A Zn atom (bonded to 4 O at 1.91 to 2.03 Å) in amorphous InGaZnO4 of low density (5.24 g/cm³) (defect-free, quenched sample 5) was studied in HSE06 on r2SCAN geometries (remark: such values missed their lab check; a learned potential made the glass), where its ⁶⁷Zn quadrupolar coupling constant C_Q equals 35.2 MHz.